First-principles data

SOGGA11 gives S substituting for Se in MgCd3SeTe3 (space group Amm2) (1 in 4) (remark: doubtful: it includes the strain energy of another functional's geometry) an energy of substitution of 0.16 eV.

SOGGA predicts that Ti3Co2Cu (space group P4/mmm) (remark: doubtful: it includes the strain energy of another functional's geometry) has a heat of formation of -0.29 eV per atom.

DFT-r2SCAN gives the neutral V_{Al} defect in Pd3Al (space group I4/mcm) (Al-rich case, periodic cell with 32 atoms) a defect formation energy of 3.69 eV.

N12 gives the neutral Cd_{Al} defect (site 1 of 2) in CdAl2S3Se (space group P1) (supercell size: 35 atoms) a M_tot per cell of 1 μB and a maximum local spin moment of 0.154 μB.

DFT-HSE06 gives a (0 0 1)-oriented surface of pyroxene CaZnGe2O6 (t_film = 5.2 Å) a conduction band minimum below the vacuum level of 3.44 eV.

DFT-PBEsol predicts that Zr substituting for Nb in Nb2GaC MAX phase (space group P63/mmc) (1 in 16) has an energy of substitution of -0.40 eV.

DFT-r2SCAN gives Cd5STe2Se2 (space group Cm) a density of states within about 0.4 eV of the Fermi energy of 0.179 states/eV per atom.

mTASK predicts that a (0 1 0)-oriented surface of Mg3SeTe2 (space group Cc) (t_film = 20.0 Å) has a conduction band minimum below the vacuum level of 1.59 eV.